Computed values

wurtzite OZn in P6_3mc, carbon-on-oxygen substitution, spin state with total moment 3 μB for defect charge +1 and 2 μB for defect charge 0 by DFT-r2SCAN (remark: one charge is never the lowest (negative U); such barriers missed their lab check, and real ones can be far lower) -> Marcus capture barrier (electron capture at charge +1) 0.01 eV, classical capture barrier from the configuration-coordinate curves (hole capture at charge 0) 0.00 eV, Marcus capture barrier (hole capture at charge 0) 0.00 eV